Relaxed structures from a DFT study of As on Si's site at the Frank partial of vacancy type in Si (Fd-3m)

They can include metastable forms and reference structures, such as a clean host or a free molecule. Learned potentials proposed many of the starting structures, and made any amorphous part.

The defect in the dipole's cell (AsSi615, charge +1), relaxed in r2SCAN:
616
Lattice="21.269 -20.057 -2.2998 19.0102 20.057 1.6686 0 0 15.3992" pbc="T T T"
Si 31.864 -7.051 -0.556
Si 34.041 -6.049 -0.589
Si 34.054 -3.653 -0.61
Si 29.583 -3.163 -0.608
Si 36.288 -2.79 -0.623
Si 23.001 -13.383 -0.362
Si 23.029 -11.031 -0.366
Si 29.717 -10.594 -0.447
Si 25.258 -10.159 -0.395
Si 25.288 -7.8 -0.394
Si 20.736 -7.297 -0.357
Si 27.478 -6.8 -0.433
Si 20.726 -4.99 -0.352
Si 27.501 -4.424 -0.418
Si 22.927 -4.214 -0.361
Si 18.592 -1.135 -0.365
Si 18.442 -17.278 -0.339
Si 20.716 -16.522 -0.349
Si 20.745 -14.172 -0.341
Si 16.191 -13.319 -0.301
Si 16.202 -10.957 -0.294
Si 18.484 -10.34 -0.329
Si 18.497 -8.021 -0.336
Si 14.019 -6.88 -0.294
Si 14.035 -4.546 -0.329
Si 16.34 -4.169 -0.344
Si 22.75 -1.935 -0.29
Si 11.761 -9.711 -0.193
Si 11.73 -7.324 -0.164
Si 24.859 -1.114 -0.214
Si 7.36 -6.052 -0.084
Si 24.833 1.152 -0.116
Si 7.394 -3.634 -0.043
Si 9.663 -2.884 -0.048
Si 2.824 -0.381 0.042
Si 27.112 1.378 0.043
Si 7.314 0.44 0.129
Si 9.549 -0.346 0.241
Si 30.741 0.351 1.079
Si 32.974 -0.432 1.195
Si 30.736 -3.889 1.324
Si 32.916 -2.869 1.309
Si 13.177 -1.366 1.276
Si 39.71 -0.38 1.303
Si 37.464 0.395 1.281
Si 30.722 -6.321 1.37
Si 15.455 -1.136 1.434
Si 30.634 2.893 1.381
Si 32.895 3.661 1.371
Si 32.926 6.08 1.411
Si 26.373 -13.254 1.536
Si 26.399 -10.878 1.525
Si 28.579 -9.878 1.484
Si 28.615 -7.489 1.48
Si 24.124 -7.137 1.539
Si 26.308 -3.86 1.532
Si 15.429 1.129 1.531
Si 28.549 7.361 1.498
Si 28.523 9.749 1.519
Si 21.865 -17.287 1.574
Si 24.123 -16.487 1.568
Si 17.324 -14.123 1.614
Si 24.145 -14.124 1.56
Si 19.601 -13.421 1.588
Si 19.626 -11.082 1.59
Si 21.88 -10.314 1.564
Si 15.111 -10.094 1.639
Si 21.897 -7.982 1.563
Si 15.107 -7.749 1.626
Si 17.397 -7.241 1.592
Si 17.416 -4.943 1.581
Si 24.12 -4.809 1.555
Si 19.634 -4.226 1.576
Si 12.966 -3.654 1.594
Si 19.604 -1.92 1.568
Si 21.746 -1.149 1.631
Si 17.537 1.95 1.606
Si 26.263 6.904 1.614
Si 21.802 10.358 1.65
Si 24.082 10.98 1.616
Si 24.097 13.342 1.624
Si 12.838 -10.644 1.712
Si 26.065 -1.573 1.716
Si 21.694 1.151 1.682
Si 17.358 4.229 1.68
Si 23.942 4.185 1.663
Si 12.775 4.424 1.739
Si 26.246 4.57 1.656
Si 19.557 5.006 1.671
Si 19.548 7.313 1.677
Si 14.993 7.808 1.714
Si 21.786 8.04 1.657
Si 15.026 10.168 1.715
Si 17.253 11.043 1.686
Si 17.284 13.395 1.682
Si 19.539 14.186 1.662
Si 19.568 16.537 1.668
Si 21.841 17.292 1.66
Si 8.415 -6.996 1.824
Si 10.658 -6.368 1.786
Si 10.662 -3.949 1.835
Si 23.836 1.916 1.788
Si 12.803 6.802 1.753
Si 10.568 10.6 1.767
Si 3.98 -3.552 1.91
Si 6.25 -2.802 1.899
Si 3.998 2.801 1.943
Si 10.694 3.148 1.932
Si 6.233 3.662 1.934
Si 6.243 6.057 1.909
Si 8.421 7.058 1.877
Si 6.198 -0.388 2.029
Si 27.681 0.13 2.026
Si 3.962 0.408 1.979
Si 10.567 0.682 2.222
Si 29.717 -0.671 2.947
Si 12.605 -0.117 3.144
Si 34.089 0.403 3.144
Si 34.053 -3.653 3.237
Si 29.589 -3.14 3.239
Si 36.287 -2.79 3.227
Si 36.325 -0.396 3.192
Si 31.864 -7.05 3.294
Si 34.041 -6.048 3.261
Si 34.038 2.817 3.275
Si 36.306 3.57 3.261
Si 29.618 3.977 3.34
Si 29.717 -10.594 3.403
Si 27.481 -6.793 3.416
Si 27.508 -4.414 3.431
Si 16.45 -1.9 3.379
Si 29.627 6.396 3.388
Si 31.87 7.024 3.351
Si 18.445 -17.277 3.51
Si 20.717 -16.522 3.502
Si 20.746 -14.172 3.508
Si 23.002 -13.382 3.488
Si 16.189 -13.32 3.546
Si 23.03 -11.03 3.484
Si 18.483 -10.34 3.52
Si 25.259 -10.157 3.455
Si 18.497 -8.022 3.513
Si 25.29 -7.798 3.455
Si 20.736 -7.297 3.493
Si 20.726 -4.991 3.498
Si 14.035 -4.546 3.52
Si 16.34 -4.169 3.506
Si 22.926 -4.215 3.489
Si 18.592 -1.136 3.484
Si 18.541 1.164 3.535
Si 14.222 1.585 3.451
Si 25.176 7.772 3.546
Si 25.174 10.117 3.532
Si 27.446 10.673 3.463
Si 16.201 -10.958 3.555
Si 14.019 -6.88 3.556
Si 22.749 -1.936 3.561
Si 24.856 -1.114 3.636
Si 20.683 1.936 3.598
Si 27.317 3.671 3.576
Si 13.974 3.87 3.639
Si 20.65 4.242 3.592
Si 16.163 4.821 3.615
Si 22.868 4.962 3.588
Si 16.16 7.148 3.631
Si 22.887 7.26 3.578
Si 18.386 7.996 3.606
Si 18.405 10.328 3.606
Si 13.884 10.887 3.645
Si 20.658 11.099 3.58
Si 13.912 13.264 3.634
Si 20.685 13.437 3.582
Si 16.139 14.136 3.609
Si 22.962 14.141 3.558
Si 16.162 16.5 3.603
Si 18.419 17.3 3.595
Si 11.761 -9.714 3.654
Si 11.73 -7.326 3.686
Si 24.831 1.151 3.733
Si 11.668 7.495 3.691
Si 11.705 9.885 3.686
Si 7.36 -6.053 3.765
Si 7.394 -3.634 3.807
Si 9.663 -2.884 3.802
Si 9.562 6.326 3.8
Si 2.824 -0.381 3.892
Si 0.578 0.393 3.868
Si 27.108 1.382 3.891
Si 7.368 2.877 3.863
Si 9.549 3.894 3.85
Si 7.314 0.44 3.979
Si 9.549 -0.346 4.09
Si 30.738 0.361 4.925
Si 32.971 -0.429 5.04
Si 13.177 -1.366 5.126
Si 37.463 0.395 5.128
Si 30.722 -6.318 5.219
Si 30.737 -3.886 5.169
Si 32.916 -2.866 5.157
Si 39.709 -0.38 5.152
Si 30.625 2.902 5.219
Si 32.891 3.656 5.213
Si 28.58 -9.877 5.334
Si 28.616 -7.487 5.328
Si 15.455 -1.137 5.284
Si 32.926 6.075 5.256
Si 28.553 7.353 5.337
Si 21.866 -17.287 5.425
Si 24.124 -16.487 5.418
Si 24.145 -14.124 5.41
Si 19.601 -13.421 5.438
Si 26.373 -13.254 5.386
Si 19.626 -11.082 5.44
Si 26.4 -10.877 5.374
Si 21.88 -10.314 5.413
Si 21.897 -7.982 5.413
Si 17.396 -7.242 5.441
Si 24.124 -7.136 5.388
Si 17.416 -4.944 5.431
Si 24.12 -4.809 5.404
Si 19.634 -4.226 5.426
Si 26.309 -3.859 5.379
Si 12.966 -3.654 5.444
Si 19.603 -1.921 5.418
Si 15.43 1.129 5.381
Si 28.524 9.741 5.367
Si 17.324 -14.123 5.461
Si 15.111 -10.094 5.487
Si 15.107 -7.749 5.475
Si 21.744 -1.149 5.481
Si 21.693 1.151 5.533
Si 17.537 1.95 5.457
Si 17.359 4.229 5.53
Si 23.944 4.185 5.513
Si 26.248 4.568 5.498
Si 19.559 5.006 5.521
Si 26.266 6.902 5.464
Si 19.548 7.312 5.527
Si 21.787 8.039 5.506
Si 21.802 10.357 5.5
Si 17.253 11.043 5.535
Si 24.083 10.979 5.466
Si 24.097 13.341 5.474
Si 17.284 13.395 5.531
Si 19.539 14.186 5.511
Si 19.568 16.537 5.518
Si 21.841 17.292 5.51
Si 12.838 -10.644 5.56
Si 10.659 -6.368 5.635
Si 26.064 -1.573 5.565
Si 23.835 1.916 5.637
Si 12.775 4.423 5.589
Si 12.803 6.801 5.603
Si 14.993 7.809 5.564
Si 15.025 10.168 5.564
Si 10.567 10.601 5.617
Si 8.415 -6.997 5.673
Si 10.662 -3.949 5.685
Si 6.25 -2.801 5.748
Si 8.421 7.058 5.727
Si 3.98 -3.552 5.759
Si 3.962 0.408 5.829
Si 3.997 2.802 5.793
Si 10.694 3.148 5.782
Si 6.233 3.662 5.784
Si 6.243 6.057 5.759
Si 6.198 -0.388 5.878
Si 27.68 0.13 5.87
Si 10.567 0.682 6.072
Si 29.717 -0.672 6.788
Si 36.325 -0.396 7.04
Si 12.605 -0.117 6.993
Si 34.09 0.403 6.988
Si 31.864 -7.05 7.141
Si 34.041 -6.048 7.11
Si 34.053 -3.653 7.084
Si 29.589 -3.139 7.085
Si 36.287 -2.789 7.076
Si 34.037 2.817 7.117
Si 36.306 3.57 7.109
Si 16.45 -1.9 7.229
Si 29.619 3.975 7.186
Si 29.627 6.394 7.234
Si 31.87 7.024 7.194
Si 23.002 -13.382 7.338
Si 23.03 -11.03 7.334
Si 29.717 -10.594 7.252
Si 25.259 -10.157 7.305
Si 25.29 -7.798 7.305
Si 20.736 -7.298 7.342
Si 27.481 -6.793 7.265
Si 20.726 -4.991 7.347
Si 27.508 -4.414 7.279
Si 22.926 -4.215 7.338
Si 18.592 -1.136 7.334
Si 14.222 1.585 7.301
Si 27.446 10.671 7.309
Si 18.443 -17.278 7.358
Si 20.717 -16.522 7.353
Si 20.746 -14.172 7.358
Si 16.19 -13.319 7.394
Si 16.201 -10.957 7.403
Si 18.483 -10.34 7.37
Si 18.497 -8.021 7.363
Si 14.019 -6.88 7.405
Si 14.035 -4.546 7.37
Si 16.34 -4.169 7.355
Si 22.747 -1.937 7.41
Si 18.541 1.164 7.386
Si 20.683 1.936 7.449
Si 27.318 3.67 7.423
Si 20.652 4.241 7.443
Si 22.87 4.961 7.438
Si 22.888 7.259 7.428
Si 25.177 7.771 7.394
Si 25.174 10.116 7.382
Si 20.658 11.099 7.429
Si 20.685 13.437 7.431
Si 22.962 14.141 7.407
Si 18.419 17.3 7.445
Si 11.761 -9.713 7.501
Si 11.729 -7.325 7.535
Si 24.854 -1.115 7.484
Si 13.974 3.87 7.489
Si 16.163 4.821 7.464
Si 16.16 7.149 7.481
Si 11.668 7.495 7.54
Si 18.386 7.996 7.456
Si 11.705 9.885 7.535
Si 18.405 10.328 7.455
Si 13.884 10.887 7.495
Si 13.912 13.264 7.483
Si 16.139 14.136 7.459
Si 16.162 16.5 7.452
Si 7.36 -6.052 7.614
Si 24.83 1.15 7.582
Si 7.394 -3.634 7.656
Si 9.663 -2.884 7.651
Si 2.824 -0.381 7.741
Si 0.577 0.393 7.716
Si 27.107 1.382 7.735
Si 7.368 2.877 7.712
Si 9.549 3.894 7.7
Si 9.562 6.325 7.65
Si 7.314 0.44 7.829
Si 9.549 -0.346 7.94
Si 30.742 0.356 8.766
Si 32.974 -0.431 8.884
Si 30.737 -3.888 9.013
Si 32.917 -2.868 9.005
Si 13.177 -1.366 8.976
Si 39.71 -0.38 9.002
Si 37.464 0.395 8.975
Si 30.722 -6.321 9.068
Si 15.455 -1.136 9.133
Si 30.632 2.895 9.062
Si 32.893 3.661 9.056
Si 32.926 6.079 9.101
Si 26.373 -13.254 9.236
Si 26.399 -10.878 9.224
Si 28.579 -9.878 9.183
Si 28.615 -7.489 9.177
Si 24.123 -7.137 9.237
Si 26.308 -3.862 9.227
Si 15.429 1.129 9.23
Si 28.552 7.354 9.179
Si 28.524 9.743 9.217
Si 21.866 -17.287 9.274
Si 24.124 -16.487 9.268
Si 17.324 -14.121 9.31
Si 24.145 -14.124 9.26
Si 19.602 -13.421 9.287
Si 19.625 -11.082 9.289
Si 21.88 -10.314 9.263
Si 15.112 -10.093 9.336
Si 21.896 -7.982 9.262
Si 15.107 -7.748 9.325
Si 17.397 -7.241 9.291
Si 17.416 -4.943 9.281
Si 24.119 -4.81 9.253
Si 19.634 -4.226 9.276
Si 12.966 -3.654 9.293
Si 19.603 -1.92 9.269
Si 21.745 -1.149 9.332
Si 17.537 1.95 9.306
Si 26.253 4.568 9.344
Si 26.265 6.902 9.315
Si 21.802 10.358 9.349
Si 24.083 10.98 9.314
Si 24.097 13.342 9.323
Si 12.837 -10.638 9.409
Si 26.057 -1.577 9.414
Si 21.694 1.151 9.383
Si 17.358 4.229 9.379
Si 23.947 4.184 9.364
Si 12.775 4.424 9.438
Si 19.558 5.006 9.37
Si 19.548 7.313 9.376
Si 14.993 7.809 9.414
Si 21.786 8.04 9.355
Si 15.025 10.168 9.414
Si 17.253 11.043 9.385
Si 17.284 13.395 9.381
Si 19.539 14.186 9.361
Si 19.568 16.537 9.367
Si 21.841 17.292 9.359
Si 8.415 -6.995 9.522
Si 10.659 -6.368 9.485
Si 10.662 -3.949 9.534
Si 23.837 1.915 9.487
Si 12.803 6.801 9.453
Si 10.567 10.601 9.467
Si 3.98 -3.552 9.609
Si 6.25 -2.802 9.598
Si 3.998 2.802 9.643
Si 10.694 3.148 9.632
Si 6.233 3.662 9.634
Si 6.243 6.057 9.608
Si 8.421 7.058 9.576
Si 6.198 -0.388 9.728
Si 27.671 0.127 9.715
Si 3.962 0.408 9.678
Si 10.567 0.682 9.922
Si 29.706 -0.698 10.608
Si 12.605 -0.117 10.843
Si 34.094 0.403 10.83
Si 34.054 -3.652 10.932
Si 29.585 -3.163 10.936
Si 36.288 -2.79 10.926
Si 36.33 -0.395 10.889
Si 31.864 -7.051 10.991
Si 34.041 -6.049 10.961
Si 34.036 2.815 10.956
Si 36.308 3.573 10.962
Si 29.599 3.997 10.996
Si 31.873 7.03 11.039
Si 29.717 -10.594 11.102
Si 27.479 -6.799 11.115
Si 27.502 -4.423 11.129
Si 16.45 -1.9 11.079
Si 29.628 6.416 11.089
Si 18.445 -17.278 11.21
Si 20.718 -16.522 11.202
Si 20.746 -14.172 11.208
Si 23.001 -13.382 11.188
Si 16.195 -13.321 11.246
Si 23.029 -11.031 11.183
Si 18.483 -10.341 11.22
Si 25.258 -10.159 11.154
Si 18.496 -8.022 11.213
Si 25.288 -7.8 11.154
Si 20.736 -7.298 11.192
Si 20.725 -4.991 11.197
Si 14.035 -4.545 11.22
Si 16.34 -4.169 11.205
Si 22.926 -4.215 11.188
Si 18.592 -1.135 11.184
Si 18.541 1.164 11.235
Si 14.221 1.585 11.15
Si 25.175 7.774 11.242
Si 25.173 10.118 11.232
Si 27.445 10.674 11.158
Si 16.199 -10.956 11.254
Si 14.019 -6.88 11.255
Si 22.748 -1.936 11.261
Si 24.856 -1.115 11.337
Si 20.683 1.936 11.298
Si 27.306 3.664 11.281
Si 13.974 3.87 11.338
Si 20.65 4.242 11.292
Si 16.163 4.821 11.314
Si 22.868 4.962 11.286
Si 16.16 7.148 11.33
Si 22.887 7.26 11.277
Si 18.386 7.996 11.305
Si 18.405 10.328 11.305
Si 13.884 10.887 11.345
Si 20.658 11.099 11.279
Si 13.912 13.264 11.332
Si 20.685 13.438 11.281
Si 16.139 14.136 11.309
Si 22.962 14.141 11.257
Si 16.162 16.5 11.301
Si 18.419 17.3 11.295
Si 11.761 -9.711 11.353
Si 11.73 -7.323 11.385
Si 24.832 1.151 11.433
Si 11.668 7.495 11.39
Si 11.705 9.885 11.385
Si 7.36 -6.052 11.464
Si 7.394 -3.634 11.506
Si 9.663 -2.884 11.501
Si 9.549 3.894 11.55
Si 9.562 6.326 11.5
Si 2.824 -0.381 11.591
Si 0.578 0.393 11.566
Si 27.113 1.373 11.59
Si 7.368 2.877 11.562
Si 7.314 0.44 11.679
Si 9.549 -0.346 11.79
Si 30.746 0.214 12.613
Si 33.01 -0.432 12.741
Si 13.177 -1.366 12.826
Si 37.464 0.395 12.827
Si 30.722 -6.324 12.919
Si 30.734 -3.891 12.869
Si 32.918 -2.876 12.858
Si 39.71 -0.38 12.852
As 30.615 2.904 12.934
Si 32.938 3.685 12.911
Si 28.579 -9.879 13.033
Si 28.614 -7.49 13.028
Si 15.455 -1.136 12.983
Si 32.92 6.1 12.955
Si 28.546 7.364 13.035
Si 21.866 -17.287 13.124
Si 24.124 -16.488 13.117
Si 24.145 -14.125 13.11
Si 19.601 -13.421 13.138
Si 26.373 -13.254 13.086
Si 19.625 -11.082 13.14
Si 26.399 -10.878 13.074
Si 21.879 -10.314 13.113
Si 21.896 -7.982 13.112
Si 17.397 -7.241 13.141
Si 24.123 -7.137 13.087
Si 17.416 -4.943 13.131
Si 24.119 -4.81 13.103
Si 19.634 -4.226 13.126
Si 26.308 -3.863 13.079
Si 12.966 -3.654 13.143
Si 19.603 -1.92 13.119
Si 15.429 1.129 13.08
Si 28.522 9.751 13.067
Si 17.324 -14.122 13.165
Si 15.113 -10.091 13.189
Si 15.108 -7.747 13.175
Si 21.745 -1.149 13.182
Si 21.695 1.151 13.232
Si 17.537 1.95 13.156
Si 17.357 4.229 13.229
Si 23.94 4.185 13.213
Si 26.243 4.573 13.198
Si 19.557 5.007 13.22
Si 26.26 6.907 13.164
Si 19.548 7.313 13.226
Si 21.786 8.04 13.205
Si 21.801 10.358 13.199
Si 17.253 11.043 13.235
Si 24.082 10.98 13.165
Si 24.097 13.342 13.173
Si 17.284 13.395 13.231
Si 19.539 14.187 13.211
Si 19.568 16.537 13.217
Si 21.841 17.292 13.209
Si 12.839 -10.636 13.262
Si 10.659 -6.367 13.336
Si 26.066 -1.576 13.265
Si 23.837 1.915 13.337
Si 12.775 4.424 13.288
Si 12.803 6.801 13.303
Si 14.993 7.809 13.263
Si 15.025 10.168 13.264
Si 10.567 10.601 13.316
Si 8.415 -6.995 13.373
Si 10.662 -3.948 13.385
Si 6.25 -2.802 13.448
Si 8.421 7.058 13.426
Si 3.98 -3.552 13.459
Si 3.962 0.408 13.528
Si 3.998 2.801 13.492
Si 10.694 3.148 13.482
Si 6.233 3.662 13.484
Si 6.243 6.057 13.458
Si 6.198 -0.388 13.578
Si 27.681 0.13 13.573
Si 10.567 0.682 13.772
Si 29.706 -0.696 14.513
Si 36.331 -0.396 14.742
Si 12.604 -0.117 14.693
Si 34.095 0.402 14.702
Si 34.034 2.815 14.833
Si 36.307 3.572 14.807
Si 16.45 -1.9 14.929
Si 29.627 6.433 14.938
Si 31.875 7.033 14.905
Si 14.221 1.585 15
Si 29.597 4.021 14.959
Si 27.445 10.674 15.011
Si 18.541 1.164 15.085
Si 20.683 1.936 15.148
Si 27.3 3.667 15.122
Si 20.649 4.242 15.142
Si 22.866 4.963 15.137
Si 22.886 7.261 15.128
Si 25.174 7.774 15.095
Si 25.173 10.119 15.082
Si 20.658 11.099 15.129
Si 20.685 13.438 15.131
Si 22.962 14.141 15.107
Si 18.419 17.3 15.145
Si 13.974 3.87 15.188
Si 16.163 4.821 15.164
Si 16.16 7.148 15.18
Si 11.668 7.495 15.24
Si 18.386 7.996 15.156
Si 11.705 9.886 15.235
Si 18.405 10.328 15.155
Si 13.884 10.887 15.194
Si 13.913 13.264 15.183
Si 16.14 14.136 15.159
Si 16.162 16.5 15.151
Si 9.562 6.326 15.35
Si 0.578 0.393 15.417
Si 7.368 2.877 15.412
Si 9.549 3.895 15.4
